Simulation summary

Task: estimate the DFT-PBEsol result for ZrPo in P6_3/mmc.
Answer: mean carrier speed at the Fermi energy 1.761 10⁵ m/s

Q: What does PBEsol+SOC give for VRh3 in Pm-3m (ε_biax = +0.8% in the (001) plane)?
A: The mean carrier speed at the Fermi energy is 4.639 10⁵ m/s.